Calculated properties

Task: estimate the harmonic transition-state theory on rev-vdW-DF2 result for CH2CH* → C2H2* + H*, Al/Cu-terminated η2-CuAl(001), axes b < c < a (remark: this method missed its lab check on barriers).
Answer: lg(k_fwd/s⁻¹) at 200 °C 4.1, lg(k_fwd/s⁻¹) at 300 °C 5.8, lg(k_fwd/s⁻¹) at 400 °C 6.9 and 300 °C reverse rate constant per site at unit coverages, log10(k/s⁻¹) 6.3

Task: estimate the transition-state theory on RPBE with PBEsol's prefactor result for an isolated Hf adatom at the A-type step (square microfacet) of Rh(111) (remark: the same calculation in r2SCAN+rVV10 missed its lab check on barriers).
Answer: Γ_hop per path for step descent at 25 °C 0.00084 s⁻¹, Γ_hop per path for step descent at 100 °C 1.0 s⁻¹, Γ_hop per path for step descent at 250 °C 3200 s⁻¹ and Γ_hop per path for step descent at 400 °C 280000 s⁻¹

Q: What does DD-r2SCAN give for a complex of a H interstitial and an In atom occupying a Hf lattice site in baddeleyite-type hafnium oxide (net spin 0 μB at charge 0 and 1 μB at charge -1) (remark: one charge is never the lowest (negative U); such values missed their lab check)?
A: The ΔE_rel at q = 0, initial geometry q = -1 is 1.12 eV, the Huang–Rhys factor in charge state 0, starting from the geometry of charge state -1 is 28, the effective vibrational quantum ħΩ at charge 0 along the generalized coordinate Q between charge states 0 and -1 is 33 meV and the effective vibrational quantum ħΩ at charge -1 along the generalized coordinate Q between charge states 0 and -1 is 31 meV.

Q: What does r2SCAN ΔSCF on r2SCAN+rVV10 geometries give for an O atom (in CH3O3S; bonded to S, and to Si of the surface) of reacted MeSO3H (split into CH3O3S (on Si) and H (on N)) on amorphous Si3N4 with areal densities of 4.3 × 10¹⁴ NH2/cm² and 4.3 × 10¹⁴ NH/cm² (coverage 0.86 per nm²) (remark: not checked against measurements; one small patch, and a learned potential made the glass; the surface is metastable, as it has a lower form; other products may be lower)?
A: The initial-state part of the O 1s shift (relative to O bonded to S in gaseous MeSO3H) is 0.48 eV.

Q: What does r2SCAN give for a complex of an Al atom occupying a Zn lattice site and an Ag atom occupying a Zn lattice site in wurtzite zinc oxide (charge +1, C1 symmetry, local vibrational mode: the 4th highest of 8, mostly of atoms other than the defect's Al) (remark: its lab check passed, but had no case like this)?
A: The harm. freq. is 659 cm^-1.

Q: What does r2SCAN give for aluminum nitride (F-43m) (in shear on (111) along [1-10], other stresses relaxed)?
A: The true shear stress τ at γ = 21% is 13.2 GPa, the true shear stress τ at γ = 24.5% is 14.1 GPa, the true shear stress τ at γ = 28% is 14.9 GPa, the true shear stress τ at γ = 30.2% is 15.0 GPa, the true shear stress τ at γ = 31.5% is 15.0 GPa and the true shear stress τ at γ = 33.2% is 14.6 GPa.

Task: estimate the r2SCAN with semicore states result for an O atom (bonded to 2 In and 2 Zn at 1.93 to 2.24 Å) in amorphous In-Ga-Zn oxide (In:Ga:Zn = 5:1:6) (defect-free, quenched sample 5) (remark: such values missed their lab check; a learned potential made the glass).
Answer: electric quadrupole coupling constant C_Q of the O-17 nucleus 4.20 MHz

Task: estimate the DD-RSH-CAM result for a Rh atom occupying a Ca lattice site in fluorite calcium fluoride.
Answer: d_min(Rh–F), q = -1 2.45 Å, Rh off-site displacement, q = -1 0.00 Å, d_min(Rh–F), q = -2 2.28 Å, Rh off-site displacement, q = -2 1.24 Å, d_min(Rh–F), q = -3 2.05 Å and Rh off-site displacement, q = -3 1.26 Å

Q: What does r2SCAN ΔSCF on r2SCAN+rVV10 geometries give for a C atom (in C7H18NSi, which has no bond to the surface; bonded to 2 H and 2 C; one of 2 alike) of reacted trimethyl(pyrrolidino)silane (turned into C7H18NSi (with H from the slab, with no bond to the surface)) on hydroxylated (001) surface of anatase TiO2 with 4.7 terminal OH groups per nm² (coverage 0.78 per nm²) (remark: not checked against measurements; the real surface's full reconstruction is left out; other products may be lower)?
A: The core-level C 1s binding-energy shift (relative to C bonded to 2 H and 2 C in gaseous SiMe3(NC4H8)) is 0.53 eV, the initial-state part of the C 1s shift (relative to C bonded to 2 H and 2 C in gaseous SiMe3(NC4H8)) is 1.54 eV and the final-state (screening) part of the C 1s shift (relative to C bonded to 2 H and 2 C in gaseous SiMe3(NC4H8)) is -1.01 eV.

Q: What does HSE06 on r2SCAN geometries give for an O atom (neighbours Ga at 1.79 Å (which has 4 O), Zn at 1.96 Å (4 O), Zn at 1.98 Å (3 O); 2.68 Å from the defect) at an O vacancy holding one H (charge 0; as H on metal; the missing O was bonded to 1 Ga and 3 Zn; nearest metals Zn at 1.9 Å, Zn at 2.1 Å, Ga at 2.1 Å, Zn at 3.0 Å and Ga at 3.3 Å) in amorphous Ga-Zn oxide (Ga:Zn = 1:1) (remark: not checked against measurements; a learned potential made the glass; the structure isn't a minimum in HSE06; it may ionize in a larger cell; this form is never the stable one in HSE06)?
A: The ¹⁷O isotropic hfcc is -44.2 MHz, the principal value of A(¹⁷O) with the smallest magnitude is -39.4 MHz, the ¹⁷O HFC tensor principal value of intermediate magnitude is -40.1 MHz and the ¹⁷O hyperfine principal value (largest in magnitude) is -53.0 MHz.

Task: estimate the LDA result for perovskite-type LaLuO3 ((111) film at -2% biaxial strain, space group P21/c, pseudocubic axes a ≤ b ≤ c) (remark: the same calculation in PBEsol on the r2SCAN+rVV10 structure missed its lab check).
Answer: electronic contribution to the permittivity along a 4.53, high-frequency dielectric constant along b 4.77 and high-frequency relative permittivity parallel to the c axis 4.77

Q: What does r2SCAN on r2SCAN+rVV10 geometries give for a surface Ta atom (bonded to 10 Ta, and to F of the adsorbate; 0.1 Å above the adsorbate-free surface's top heavy atom; one of 6 alike) beside reacted WF6 (split into F4W (on Ta) and 2 × F (on Ta)) on bare Ta(110) (coverage 0.81 per nm²) (remark: other products may be lower)?
A: The Bader atomic charge q(Ta) in the electronic ground state is 0.08 e, the Bader charge of Ta with the core hole (hole charge included) is -0.57 e and the range (max − min) of Ta 4f7/2 shifts over like atoms in the initial-state approximation is 0.54 eV.

Task: estimate the HSE06 result for Ga on Si's site next to interstitial Cu in alpha-quartz SiO2 (P3221) (charge -1, spin 1/2, about C1 symmetry, nucleus: O with 1 Si at 1.60 Å, 1 Ga at 1.85 Å and 1 Cu at 1.96 Å, 1.96 Å from the atom with the most spin) (remark: this charge is never the stable one).
Answer: principal component of A(¹⁷O) with the smallest absolute value -38.2 MHz, ¹⁷O HFC principal value A_ii (second largest in magnitude) -38.6 MHz, ¹⁷O principal hyperfine coupling constant (largest in magnitude) -49.7 MHz and core correction A_1c to the ¹⁷O Fermi-contact hyperfine coupling 1.95 MHz

Q: What does r2SCAN give for an In atom (neighbours O at 2.09, 2.18, 2.21, 2.34 and 2.43 Å; H at 1.74 Å; nearest metal Ga at 3.11 Å; 1.74 Å from the defect) at interstitial H (charge -1; as H on metal; nearest metals In at 1.7 Å, In at 2.1 Å, In at 2.9 Å, Ga at 3.0 Å and In at 3.6 Å) in amorphous InGaO_x (In/Ga = 3/1) (remark: not checked against measurements; a learned potential made the glass; usually not the lowest form at this charge; includes a lasting rearrangement of the glass; without the cell's charged background, about 0.2 eV higher per unit of positive charge; with the core hole its sign may differ)?
A: The initial-state ΔBE(In 1s) vs. the In mean in the defect-free film is 0.01 eV and the initial-state contribution to the In 1s binding energy shift, referenced to the same atom with no defect present is 0.08 eV.

Task: estimate the PBEsol result for Cu substituted for Si at the Σ3 (111)[1-10] STGB in cubic fluorite-type NiSi2 (one solute atom per 0.88 nm²) (remark: not checked against measurements).
Answer: segregation energy at the most stable site, relative to a substitutional site in bulk NiSi2 (negative = favorable segregation) 1.30 eV

Q: What does r2SCAN+rVV10 give for a short-circuited metal-insulator-metal stack (metal: W(110), insulator: wurtzite Al0.67Sc0.33N(0001)) (8 cation planes thick, ordered alloy with zigzag chains of the rarer cation, bcc W strained to fit the film, abrupt single-domain model, with 1/3 N added for each outermost cation at its top interface) (remark: not checked against measurements)?
A: The difference in electron barrier height averaged over both contacts (upward minus downward polarisation) is -0.08 eV, the up-polarity energy with respect to down polarity is -0.79 J/m2 and the bias V_TE on the top electrode for degenerate ±P states (linear approximation) is 0.36 V.

Q: What does harmonic transition-state theory on rev-vdW-DF2 give for the reaction cyclo[CH(SiCl3)CHCHCHCH]* → (Cp)* + SiCl3* on Si-terminated HfSi(210) (axes b < c < a) (remark: this method missed its lab check on barriers)?
A: The lg(k_fwd/s⁻¹) at 200 °C is 8.1, the lg(k_fwd/s⁻¹) at 300 °C is 8.9, the lg(k_fwd/s⁻¹) at 400 °C is 9.4, the 300 °C reverse rate constant per site at unit coverages, log10(k/s⁻¹) is -9.4 and the log10 of the reaction probability per gas-surface collision at 300 °C is 0.0.

Task: estimate the PBEsol + transition-state theory with r2SCAN vibrations result for a native Si interstitial in tungsten disilicide (I4/mmm) (remark: the same calculation in r2SCAN missed its lab check on diffusion in compounds).
Answer: log₁₀ of the defect's own diffusivity parallel to c (cm²/s, not multiplied by defect concentration) at 300 °C -21.7

Q: What does RPBE ΔSCF on r2SCAN+rVV10 geometries give for a C atom (in C2H5Zn; bonded to 3 H and C) of the adsorbed product of the step ZnEt2 → ZnEt* + Et* on bare Cu(110) (coverage 0.93 per nm²) (remark: not checked against measurements; the product may have lower forms)?
A: The ΔBE (C 1s, adsorbate-free surface WF added) vs. C bonded to 3 H and C in DEZn gas is -1.73 eV.

Task: estimate the optB88-vdW//rev-vdW-DF2 result for the step SiH3* → SiH2* + H* on Si-precovered CsCl-type RuSi(110) (Ru/Si termination, 14.4 Si nm⁻²) (0.97 nm² cell) (remark: the same calculation in rev-vdW-DF2 missed its lab check on clean surfaces' barriers; the surface itself rearranges; the barrier may be too high, as the path starts above the reactants' lowest state).
Answer: reaction barrier measured from the adsorbed reactant 0.97 eV and reverse activation barrier from the separately adsorbed products 1.11 eV

Task: estimate the r2SCAN result for As on C's site next to O on C's site in C (Fd-3m) (charge +1, Cs symmetry, atom: the defect's O, with 2 C and 1 As as neighbours).
Answer: largest wavenumber from the one-atom partial Hessian (rest of the lattice frozen) 875 cm^-1, ν̃_E (intermediate-stiffness axis, all other atoms fixed) 828 cm^-1 and ν̃_E (softest axis, all other atoms fixed) 491 cm^-1

Task: estimate the rev-vdW-DF2 result for Rh(PF3)2 adsorbed on a MnP-type RhSi(011) slab (axes b < a < c), Si-terminated and precovered with 12.6 Si per nm² (1.58 nm² cell) (remark: this method missed its lab check on clean surfaces; the search may have missed a lower arrangement of the layer).
Answer: ΔE_f [Rh(s), HF(g), PH3(g), H2(g) reference] -5.53 eV and shift in adsorption energy vs. the clean surface (positive if weaker) 0.19 eV

Q: What does r2SCAN on HSE06 geometries give for an Ag atom occupying a Ga lattice site in α-gallium nitride (charge 0, spin 1, about Cs symmetry, nucleus: N with 3 Ga at 1.93 to 1.95 Å and 1 Ag at 2.18 Å, with the most spin, mean of 2 alike) (remark: in a test radical the isotropic part was over 25% off the all-electron value)?
A: The ¹⁴N Fermi contact hyperfine constant is 19.9 MHz and the nitrogen-14 anisotropic hyperfine parameter (A∥ − a)/2 is 10.3 MHz.

Q: What does LAK on r2SCAN geometries give for an O atom (of a hydroxyl; neighbours Ga at 1.94 Å (which has 3 O), Zn at 2.10 Å (4 O), Zn at 2.12 Å (4 O); H at 0.981 Å; 0.98 Å from the defect) at interstitial H (charge -1; as a hydroxyl; nearest metals Zn at 2.4 Å, Zn at 2.5 Å, Ga at 2.6 Å, Zn at 2.7 Å and Ga at 3.2 Å) in amorphous GaZnO_x (Ga/Zn = 1/2) (remark: such values missed their lab check; a learned potential made the glass; the structure isn't a minimum in HSE06; metals trap two of the electrons, and in HSE06 such forms are almost never as stable as charge +1; includes a lasting rearrangement of the glass)?
A: The electric quadrupole coupling constant C_Q of the O-17 nucleus is -5.99 MHz and the electric field gradient asymmetry parameter is 0.47.

Q: What does HSE06 give for a complex of a H interstitial and a Ca atom occupying a Ga lattice site in beta-gallium oxide (on the Ga site with 6 O neighbours at a mean 2.00 Å, net spin 1 μB at charge +1 and 0 μB at charge 0) (remark: from an extrapolated curve; such values missed their lab check)?
A: The ΔE_rel at q = +1, initial geometry q = 0 is 0.93 eV and the Huang–Rhys factor in charge state +1, starting from the geometry of charge state 0 is 26.

Q: What does r2SCAN+rVV10 with HSE06 band edges give for a Bi atom occupying a Cd lattice site in wurtzite cadmium sulfide (P63mc) (in the growth that favours it most, with chemical potentials relative to the elements of 0 eV for Bi and -0.81 eV for Cd) (remark: an unsure finite-size correction; not checked against measurements)?
A: The ΔE_f(q = +3) with the Fermi energy at the VBM is 0.16 eV.

Q: What does PBEsol give for a single Au adatom on Pt(111) under 3% of biaxial tension (remark: not checked against measurements)?
A: The adatom migration barrier for hopping in the most favorable direction is 0.265 eV.

Task: estimate the G₀W₀@r2SCAN + r2SCAN relaxation energies result for a Si interstitial in magnesium aluminate spinel (remark: a lower state may be missing; a charge may not be stable; the host's gap may be too narrow; not converged with the cell's size; not checked against measurements).
Answer: trap level E_t − E_v (1-/2-) 7.08 eV

Task: estimate the CCSD(T) with a fixed core hole on r2SCAN+rVV10 geometries result for a C atom (bonded to 3 H and C; one of 2 alike) of gaseous propane (C3H8) (isolated molecule).
Answer: C 1s binding energy shift relative to C bonded to 4 H in gas-phase CH4 -0.30 eV

Task: estimate the r2SCAN with semicore states result for an O atom (bonded to 2 In and 1 Zn at 1.99 to 2.05 Å) in a-In–Ga–Zn–O with cation ratio In:Ga:Zn = 2:3:1 (defect-free, quenched sample 4) (remark: such values missed their lab check; a learned potential made the glass).
Answer: electric quadrupole coupling constant C_Q of the O-17 nucleus 5.89 MHz

Task: estimate the optB88-vdW on rev-vdW-DF2 geometries result for an ordered monolayer of the thiol C12H26S (R-SH → RS* + ½ H2, R = dodecyl) on clean Nb(110) single-crystal surface (remark: not checked against measurements; a small difference, which magnifies errors).
Answer: grafting energy per additional molecule between grafting densities of 3.72 and 4.34 nm⁻² (negative = favourable) -4.2 eV and grafting energy per additional molecule between grafting densities of 4.34 and 5.21 nm⁻² (negative = favourable) -3.0 eV

Q: What does ωB97X-V give for the product complex of the gas-phase ligand exchange WOF4 + Ga(CH3)3 → WO(CH3)F3 + Ga(CH3)2F (singlet)?
A: The interatomic distance R(W-F) for the bond cleaved during the reaction is 2.19 Å, the Mayer bond order (MBO) of the W–F bond cleaved during the reaction is 0.35, the interatomic distance R(Ga-C) for the bond cleaved during the reaction is 3.60 Å, the Mayer bond order (MBO) of the Ga–C bond cleaved during the reaction is 0.00, the W–C distance (bond formed in the reaction) is 2.13 Å and the Mayer bond order for the tungsten–carbon bond established in the course of the reaction is 1.09.